DFT results

At the PBE level, Ti2VTa2C5 [R-3m] (+1.5% biaxial strain in the (0001) plane) (remark: doubtful: the k-mesh, or the interpolation on it, may be too coarse) shows a mean density of states in a window of roughly ±0.2 eV centred on EF of 0.371 states/eV per atom.